crystal  space group  system  functional  remark  result
RbCuO  I4/mmm  Ra-for-Rb substitution (Ra<sub>Rb</sub>), substitution level 1/12  PBEsol0  doubtful  net spin moment of the cell 0.250 μB; largest spin moment on one atom 0.010 μB
Ruddlesden-Popper Ba2SnO4  I4/mmm  C substituting for O (next to 1 Sn), 12.5% C  DFT-PBEsol  -  net spin moment of the cell 2 μB; largest spin moment on one atom 1.163 μB
In<sub>3</sub>S<sub>4</sub>  I4<sub>1</sub>/amd  Ti-for-In substitution (Ti<sub>In</sub>) (4-fold site), substitution level 1/12  DFT-HSE06  -  net spin moment of the cell 2.422 μB; largest spin moment on one atom 1.457 μB
orthorhombic MoO<sub>3</sub>  -  Mn-for-Mo substitution (Mn<sub>Mo</sub>), doped with 12.5% manganese  mBEEF  -  net spin moment of the cell 1 μB; largest spin moment on one atom 0.938 μB
2H-WS2  P63/mmc  Mn substituting for W, 1 in 8  SCAN0  -  net spin moment of the cell 1 μB; largest spin moment on one atom 3.098 μB
HfSn<sub>3</sub>SSe<sub>7</sub>  P3m1  neutral Se monovacancy (V<sub>Se</sub>) (site 2 of 7), supercell size: 36 atoms  DFT (LDA)  doubtful  net spin moment of the cell 0.123 μB; largest spin moment on one atom 0.032 μB
InVO<sub>4</sub>-I  -  Nb-for-In substitution (Nb<sub>In</sub>) (site 2 of 2), substitution level 1/4  vdW-DF2  -  net spin moment of the cell 2 μB; largest spin moment on one atom 0.635 μB
Mg<sub>3</sub>Y<sub>2</sub>Cu  R-3m  Fe-for-Cu substitution (Fe<sub>Cu</sub>), substitution level 1/4  WC  doubtful  net spin moment of the cell 2.041 μB
Heusler Co<sub>2</sub>FeSi  -  Ru-for-Co substitution (Ru<sub>Co</sub>), substitution level 1/16  DFT-PBEsol  doubtful  net spin moment of the cell 42.09 μB
ζ-Nb<sub>2</sub>O<sub>5</sub>  -  Y-for-Nb substitution (Y<sub>Nb</sub>), substitution level 1/8  SCAN  -  net spin moment of the cell 2 μB; largest spin moment on one atom 0.612 μB
MnPd<sub>5</sub>S  P4/mmm  Co-for-Mn substitution (Co<sub>Mn</sub>), substitution level 1/4  DFT-HSE06  -  net spin moment of the cell 18.05 μB; largest spin moment on one atom 4.433 μB
RbK2LaBr6  R3, #146  Ba_La defect, on 1 of 4 sublattice sites  TASK  -  net spin moment of the cell 1 μB; largest spin moment on one atom 0.166 μB
BaMg<sub>2</sub>As<sub>2</sub>O<sub>8</sub>  R-3  neutral Ba monovacancy (V<sub>Ba</sub>), supercell size: 52 atoms  DFT-PBEsol  -  net spin moment of the cell 2 μB; largest spin moment on one atom 0.173 μB
Na2CdGeSe4  I-4  neutral Na-on-Cd antisite, 32-atom cell  SCAN+rVV10  -  net spin moment of the cell 1 μB; largest spin moment on one atom 0.067 μB
CuCd2GaS4  Cm  neutral Cd-on-Ga antisite, 32-atom cell  DFT-HSE06  doubtful  net spin moment of the cell 1 μB
ScHf<sub>2</sub>NbO<sub>8</sub>  C2  F-for-O substitution (F<sub>O</sub>) (4-fold site), substitution level 1/16  r2SCAN+rVV10  -  net spin moment of the cell 1 μB
LaSF  P6<sub>3</sub>/mmc  neutral F monovacancy (V<sub>F</sub>), supercell size: 24 atoms  WC  doubtful  net spin moment of the cell 0.408 μB; largest spin moment on one atom 0.095 μB
CsLiFeS2  Cmme  -  PBEsol0  -  net spin moment of the cell 24 μB; largest spin moment on one atom 3.509 μB
Pb<sub>2</sub>FeNbO<sub>6</sub>  Amm2  neutral O self-interstitial (O<sub>i</sub>), supercell size: 30 atoms  HISS  not the ground state  net spin moment of the cell 13.77 μB; largest spin moment on one atom 3.980 μB
MgZnSiO4  Pmc21  Cu substituting for Mg, 1 in 4  DFT-PBEsol  -  net spin moment of the cell 1 μB; largest spin moment on one atom 0.582 μB
SrB<sub>2</sub>MnO<sub>6</sub>  R-3  S-for-O substitution (S<sub>O</sub>), substitution level 1/24  DFT-PBEsol  -  net spin moment of the cell 12 μB; largest spin moment on one atom 2.550 μB
Cd<sub>3</sub>Zn<sub>2</sub>S<sub>5</sub>  R3m  P-for-S substitution (P<sub>S</sub>) (site 5 of 5), doped with 5% phosphorus  DFT (LDA)  doubtful  net spin moment of the cell 0.114 μB; largest spin moment on one atom 0.039 μB
chalcopyrite CdSiAs<sub>2</sub>  I-42d  Mn-for-Si substitution (Mn<sub>Si</sub>), doped with 6.25% manganese  DFT-r2SCAN  -  net spin moment of the cell 3 μB; largest spin moment on one atom 3.704 μB
In<sub>2</sub>Al<sub>5</sub>P<sub>3</sub>As<sub>4</sub>  R3m  Sn-for-P substitution (Sn<sub>P</sub>) (next to 4 Al), substitution level 1/9  DFT (LDA)  -  net spin moment of the cell 0.993 μB; largest spin moment on one atom 0.313 μB
AgBC<sub>4</sub>N<sub>4</sub>  P-43m  Ti-for-Ag substitution (Ti<sub>Ag</sub>), substitution level 1/4  r2SCAN+rVV10  -  net spin moment of the cell 3 μB; largest spin moment on one atom 1.226 μB
MgCd<sub>2</sub>S<sub>3</sub>  Cm  neutral Cd monovacancy (V<sub>Cd</sub>) (site 2 of 4), supercell size: 36 atoms  DFT (LDA)  doubtful: the moment doesn't fit the electron count, so bands are partly filled on this k-mesh  net spin moment of the cell 1.563 μB; largest spin moment on one atom 0.162 μB
alpha-NiMoO<sub>4</sub>  -  Mn-for-Ni substitution (Mn<sub>Ni</sub>) (site 1 of 2), substitution level 1/4  DFT-r2SCAN  -  net spin moment of the cell 11.01 μB; largest spin moment on one atom 4.352 μB
Mo<sub>2</sub>S<sub>2</sub>SeTe  P-6m2  neutral Se monovacancy (V<sub>Se</sub>), supercell size: 36 atoms  TASK  -  net spin moment of the cell 0.077 μB; largest spin moment on one atom 0.016 μB
Mg<sub>2</sub>SiO<sub>4</sub>  P-3m1  Sb-for-Si substitution (Sb<sub>Si</sub>), substitution level 1/6  DFT-r2SCAN  -  net spin moment of the cell 1 μB; largest spin moment on one atom 0.248 μB
Ca<sub>3</sub>ScCoO<sub>6</sub>  R-3c  Zn-for-Co substitution (Zn<sub>Co</sub>), substitution level 1/4  DFT-r2SCAN  -  net spin moment of the cell 1 μB; largest spin moment on one atom 0.275 μB
HfNb<sub>3</sub>O<sub>6</sub>  R-3  La-for-Hf substitution (La<sub>Hf</sub>), substitution level 1/4  DFT-r2SCAN  -  net spin moment of the cell 1 μB; largest spin moment on one atom 0.125 μB
pyrite PtN<sub>2</sub>  -  Mo-for-Pt substitution (Mo<sub>Pt</sub>), substitution level 1/16  r2SCAN+D3(BJ)  doubtful: the moment doesn't fit the electron count, so bands are partly filled on this k-mesh  net spin moment of the cell 2.438 μB; largest spin moment on one atom 1.605 μB